First-principles data

the reaction MoO2Br2* → MoO2Br* + Br* on Mo(110) precovered with 10.7 Si per nm², 1.12 nm² cell
functional: harmonic transition-state theory on RPBE//rev-vdW-DF2
remark: an adsorbed state may be short-lived; no saddle, as the path falls straight to the products; may be too fast, as any rise to the separated fragments isn't counted
log10 k_f(200 °C) in s⁻¹: 13.0
log10 k_f(300 °C) in s⁻¹: 13.1
log10 k_f(400 °C) in s⁻¹: 13.1

the reaction Ru(tmm)(CO)3* → Ru(CO)3* + tmm* on Ru(0001) precovered with 5.0 O per nm², 1.59 nm² cell, tmm: trimethylenemethane
functional: harmonic transition-state theory on rev-vdW-DF2
remark: this method missed its lab check on clean surfaces' barriers; DFT didn't follow the whole path; may be too fast, as any rise to the separated fragments isn't counted
log10 k_f(200 °C) in s⁻¹: 6.7
log10 k_f(300 °C) in s⁻¹: 7.8
log10 k_f(400 °C) in s⁻¹: 8.5
log10 of the reactive sticking coefficient at 300 °C, neglecting site blocking by the layer: 0.0

the reaction Ir(C2H4)2(acac)* + O* → Ir(CH3C(O)CC(CH3)O)(C2H4)2* + OH* on Ir(111), acac: acetylacetonate
functional: harmonic transition-state theory on rev-vdW-DF2
remark: this method missed its lab check on barriers; the barrier may be too low, as DFT didn't follow the whole path
log10 of the forward rate constant in s⁻¹ at 200 °C, per site at unit coverages: -0.4
log10 of the forward rate constant in s⁻¹ at 300 °C, per site at unit coverages: 2.0
log10 of the forward rate constant in s⁻¹ at 400 °C, per site at unit coverages: 3.8
log10 of the reverse rate constant in s⁻¹ at 300 °C, per site at unit coverages: -0.6

the reaction TiCpCl3* + AlH(CH3)2* → TiCpCl2* + AlH(CH3)2Cl* on Al-terminated Al3Ti(110)
functional: harmonic transition-state theory on rev-vdW-DF2
remark: this method missed its lab check on barriers
log10 of the forward rate constant in s⁻¹ at 200 °C, per site at unit coverages: 10.8
log10 of the forward rate constant in s⁻¹ at 300 °C, per site at unit coverages: 10.8
log10 of the forward rate constant in s⁻¹ at 400 °C, per site at unit coverages: 10.8
log10 of the reverse rate constant in s⁻¹ at 300 °C, per site at unit coverages: 3.3

the reaction Ti(N(CH3)2)2Cl2* → Ti(CH3NCH2)(N(CH3)2)Cl2* + H* on N/Ti-terminated TiN(100)
functional: harmonic transition-state theory on RPBE//rev-vdW-DF2
remark: the barrier may be too low, as DFT didn't follow the whole path
log10 k_f(200 °C) in s⁻¹: 1.2
log10 k_f(300 °C) in s⁻¹: 3.4
log10 k_f(400 °C) in s⁻¹: 5.0
log10 of the reverse rate constant in s⁻¹ at 300 °C, per site at unit coverages: 7.9
reactive sticking coefficient at 300 °C (log10): -14.0

reaction TiCl4* + SiI3* → TiCl3* + SiClI3* on Si-terminated C49-TiSi2(021) (axes a < c < b)
functional: harmonic transition-state theory on r2SCAN+rVV10//rev-vdW-DF2
remark: the same calculation in rev-vdW-DF2 missed its lab check on barriers; the surface itself rearranges; an adsorbate has partly split; close to its periodic image, so may depend on the cell's size; DFT didn't follow the whole path
log10 of the forward rate constant in s⁻¹ at 200 °C, per site at unit coverages: 10.7
log10 of the forward rate constant in s⁻¹ at 300 °C, per site at unit coverages: 10.9
log10 of the forward rate constant in s⁻¹ at 400 °C, per site at unit coverages: 11.0

SiF* → F* + Si* on Rh(111)
functional: harmonic transition-state theory on r2SCAN+rVV10//rev-vdW-DF2
remark: the same calculation in rev-vdW-DF2 missed its lab check on barriers; the slab's lower magnetic state isn't used
log10 k_f(200 °C) in s⁻¹: -8.9
log10 k_f(300 °C) in s⁻¹: -5.1
log10 k_f(400 °C) in s⁻¹: -2.4
log10 of the reverse rate constant in s⁻¹ at 300 °C, per site at unit coverages: 9.8

the reaction Mo(NH2)F4* → Mo(HF)(NH)F3* on Mo/N-terminated β-Mo2N(001)
functional: harmonic transition-state theory on RPBE//rev-vdW-DF2
log10 k_f(200 °C) in s⁻¹: -1.3
log10 k_f(300 °C) in s⁻¹: 1.2
log10 k_f(400 °C) in s⁻¹: 3.0
300 °C reverse rate constant, log10(k/s⁻¹): 9.0

reaction Ni(iPr-dad)2* → Ni(iPr-dad)* + iPr-dad* on Al/Ni-terminated NiAl(110), iPr-dad: 1,4-diisopropyl-1,4-diazabutadiene
functional: harmonic transition-state theory on RPBE//rev-vdW-DF2
remark: DFT didn't follow the whole path; the reactant is unbound in this method, so this means little
log10 k_f(200 °C) in s⁻¹: -0.6
log10 k_f(300 °C) in s⁻¹: 1.6
log10 k_f(400 °C) in s⁻¹: 3.2

reaction Al(C₂H₅)I₂* → AlI₂* + C₂H₅* on Al-terminated γ-TiAl(110)
functional: harmonic transition-state theory on RPBE//rev-vdW-DF2
remark: the saddle has no imaginary mode on a rigid slab
log10 k_f(200 °C) in s⁻¹: 8.6
log10 k_f(300 °C) in s⁻¹: 9.2
log10 k_f(400 °C) in s⁻¹: 9.6
log10 of the reverse rate constant in s⁻¹ at 300 °C, per site at unit coverages: 9.3
reactive sticking coefficient at 300 °C (log10): -0.7

the reaction H2O2* + Cl* → OOH* + HCl* on Ni(111)
functional: harmonic transition-state theory on RPBE//rev-vdW-DF2
remark: only an estimate, as no saddle converged; a reactant or product has no intact minimum
log10 of the forward rate constant in s⁻¹ at 200 °C, per site at unit coverages: 1.3
log10 of the forward rate constant in s⁻¹ at 300 °C, per site at unit coverages: 3.2
log10 of the forward rate constant in s⁻¹ at 400 °C, per site at unit coverages: 4.6

reaction acac* → CH3C(O)CHC(CH2)O* + H* on Si-terminated NiSi2(111), acac: acetylacetonate
functional: harmonic transition-state theory on r2SCAN+rVV10//rev-vdW-DF2
remark: the same calculation in rev-vdW-DF2 missed its lab check on barriers
log10 k_f(200 °C) in s⁻¹: 7.1
log10 k_f(300 °C) in s⁻¹: 8.0
log10 k_f(400 °C) in s⁻¹: 8.5
log10 of the reverse rate constant in s⁻¹ at 300 °C, per site at unit coverages: 7.5

SiH₂OH* → SiH₂* + OH* on Si-terminated Mo₃Si(110)
functional: harmonic transition-state theory on optB88-vdW//rev-vdW-DF2
remark: the same calculation in rev-vdW-DF2 missed its lab check on barriers
log10 k_f(200 °C) in s⁻¹: 10.3
log10 k_f(300 °C) in s⁻¹: 10.7
log10 k_f(400 °C) in s⁻¹: 10.9
log10 of the reverse rate constant in s⁻¹ at 300 °C, per site at unit coverages: 10.8

surface dissociation step CH₃N* + * → CH₃* + N* on Ni/Si-terminated NiSi(111)
functional: harmonic transition-state theory on optB88-vdW//rev-vdW-DF2
remark: the same calculation in rev-vdW-DF2 missed its lab check on barriers
log10 k_f(200 °C) in s⁻¹: -8.6
log10 k_f(300 °C) in s⁻¹: -4.8
log10 k_f(400 °C) in s⁻¹: -2.0
log10 of the reverse rate constant in s⁻¹ at 300 °C, per site at unit coverages: -9.9

the reaction AlH(N(CH3)3)* → Al(N(CH3)3)* + H* on Al-terminated RuAl(100)
functional: harmonic transition-state theory on RPBE//rev-vdW-DF2
log10 k_f(200 °C) in s⁻¹: 6.7
log10 k_f(300 °C) in s⁻¹: 7.9
log10 k_f(400 °C) in s⁻¹: 8.8
log10 of the reverse rate constant in s⁻¹ at 300 °C, per site at unit coverages: 8.6

CHNH₂* dissociation to CNH₂* + H* over the hexagonal MoSi₂(101̄1) surface with Si termination
functional: harmonic transition-state theory on RPBE//rev-vdW-DF2
log10 k_f(200 °C) in s⁻¹: 7.9
log10 k_f(300 °C) in s⁻¹: 9.0
log10 k_f(400 °C) in s⁻¹: 9.8
log10 of the reverse rate constant in s⁻¹ at 300 °C, per site at unit coverages: 7.6

splitting of chemisorbed C₂H₂ into adsorbed CHC and a hydrogen adatom on Si-terminated Mo₅Si₃(110)
functional: harmonic transition-state theory on r2SCAN+rVV10//rev-vdW-DF2
remark: the same calculation in rev-vdW-DF2 missed its lab check on barriers
log10 k_f(200 °C) in s⁻¹: -3.4
log10 k_f(300 °C) in s⁻¹: -0.4
log10 k_f(400 °C) in s⁻¹: 1.7
log10 of the reverse rate constant in s⁻¹ at 300 °C, per site at unit coverages: 2.2
reactive sticking coefficient at 300 °C (log10): 0.0

reaction of adsorbed Al(N(CH₃)₂)2 with adsorbed RhCl₃ to give adsorbed Al(N(CH₃)₂)2Cl and RhCl₂ on the Al/Rh-terminated (110) surface of RhAl
functional: harmonic transition-state theory on RPBE//rev-vdW-DF2
remark: the path may rise further; only an estimate, as no saddle converged
log10 of the forward rate constant in s⁻¹ at 200 °C, per site at unit coverages: 11.4
log10 of the forward rate constant in s⁻¹ at 300 °C, per site at unit coverages: 11.7
log10 of the forward rate constant in s⁻¹ at 400 °C, per site at unit coverages: 11.9
log10 of the reverse rate constant in s⁻¹ at 300 °C, per site at unit coverages: 2.2

fragmentation of Cu(111)-bound BHOC(CF₃)(CHC(CF₃)(O)) into BH and hexafluoroacetylacetonate (hfac) adsorbates, hfac: hexafluoroacetylacetonate
functional: harmonic transition-state theory on rev-vdW-DF2
remark: this method missed its lab check on barriers
log10 k_f(200 °C) in s⁻¹: 1.6
log10 k_f(300 °C) in s⁻¹: 3.8
log10 k_f(400 °C) in s⁻¹: 5.3
log10 of the reverse rate constant in s⁻¹ at 300 °C, per site at unit coverages: 9.9

splitting of chemisorbed or physisorbed AlH(CH₃)₂I into AlH(CH₃)I* + CH₃* on aluminum-terminated θ-CuAl₂(001)
functional: harmonic transition-state theory on RPBE//rev-vdW-DF2
log10 k_f(200 °C) in s⁻¹: 3.8
log10 k_f(300 °C) in s⁻¹: 5.1
log10 k_f(400 °C) in s⁻¹: 6.0
log10 of the reverse rate constant in s⁻¹ at 300 °C, per site at unit coverages: 3.3

splitting of chemisorbed CH₃N into adsorbed CH₃ and a nitrogen adatom on Si-terminated NbSi₂(101̄2)
functional: harmonic transition-state theory on rev-vdW-DF2
remark: this method missed its lab check on barriers; the surface itself rearranges
log10 k_f(200 °C) in s⁻¹: -4.9
log10 k_f(300 °C) in s⁻¹: -1.6
log10 k_f(400 °C) in s⁻¹: 0.7
log10 of the reverse rate constant in s⁻¹ at 300 °C, per site at unit coverages: -5.4

reaction Ru(acac)(CO)2* → Ru(acac)(CO)* + CO* on Ru/Si-terminated CsCl-type RuSi(110), acac: acetylacetonate
functional: harmonic transition-state theory on RPBE//rev-vdW-DF2
log10 k_f(200 °C) in s⁻¹: 13.0
log10 k_f(300 °C) in s⁻¹: 13.1
log10 k_f(400 °C) in s⁻¹: 13.1
log10 of the reverse rate constant in s⁻¹ at 300 °C, per site at unit coverages: 10.1

AlH(CH₃)₂F* → AlH(CH₃)F* + CH₃* on Al-terminated Al₃Ta(110)
functional: harmonic transition-state theory on optB88-vdW//rev-vdW-DF2
remark: the same calculation in rev-vdW-DF2 missed its lab check on barriers
log10 k_f(200 °C) in s⁻¹: 1.2
log10 k_f(300 °C) in s⁻¹: 3.0
log10 k_f(400 °C) in s⁻¹: 4.2
log10 of the reverse rate constant in s⁻¹ at 300 °C, per site at unit coverages: 2.8

the reaction (MeCp)* → cyclo[C(CH2)CHCHCHCH]* + H* on Si-terminated PtSi(011) (axes b < a < c)
functional: harmonic transition-state theory on RPBE//rev-vdW-DF2
remark: the barrier may be too low, as DFT didn't follow the whole path
log10 k_f(200 °C) in s⁻¹: 5.1
log10 k_f(300 °C) in s⁻¹: 6.6
log10 k_f(400 °C) in s⁻¹: 7.6
log10 of the reverse rate constant in s⁻¹ at 300 °C, per site at unit coverages: 1.0

CH₃CH(CH)NC(CH₃)O* + O* -> CH₃CH(C)NC(CH₃)O* + OH* on Co (0001)
functional: harmonic transition-state theory on RPBE//rev-vdW-DF2
log10 of the forward rate constant in s⁻¹ at 200 °C, per site at unit coverages: 0.7
log10 of the forward rate constant in s⁻¹ at 300 °C, per site at unit coverages: 3.0
log10 of the forward rate constant in s⁻¹ at 400 °C, per site at unit coverages: 4.5
log10 of the reverse rate constant in s⁻¹ at 300 °C, per site at unit coverages: 3.9

bond scission of adsorbed SiHF₂ that gives SiF₂* and H* on tungsten (110)
functional: harmonic transition-state theory on r2SCAN+rVV10//rev-vdW-DF2
remark: the same calculation in rev-vdW-DF2 missed its lab check on barriers
log10 k_f(200 °C) in s⁻¹: 12.6
log10 k_f(300 °C) in s⁻¹: 12.7
log10 k_f(400 °C) in s⁻¹: 12.8
log10 of the reverse rate constant in s⁻¹ at 300 °C, per site at unit coverages: 10.7

surface dissociation step Al(C₂H₅)Br₂* + * → Al(C₂H₅)Br* + Br* on Al/Sc-terminated Al₃Sc(111)
functional: harmonic transition-state theory on optB88-vdW//rev-vdW-DF2
remark: the same calculation in rev-vdW-DF2 missed its lab check on barriers
log10 k_f(200 °C) in s⁻¹: 11.4
log10 k_f(300 °C) in s⁻¹: 11.6
log10 k_f(400 °C) in s⁻¹: 11.8
log10 of the reverse rate constant in s⁻¹ at 300 °C, per site at unit coverages: 10.7
reactive sticking coefficient at 300 °C (log10): 0.0

reaction RhCp(CO)* → Rh(CO)* + (Cp)* on Si-terminated MnP-type RhSi(011) (axes b < a < c)
functional: harmonic transition-state theory on rev-vdW-DF2
remark: this method missed its lab check on barriers; a much lower path may exist; DFT didn't follow the whole path
log10 k_f(200 °C) in s⁻¹: -0.7
log10 k_f(300 °C) in s⁻¹: 1.4
log10 k_f(400 °C) in s⁻¹: 2.9
log10 of the reverse rate constant in s⁻¹ at 300 °C, per site at unit coverages: 3.5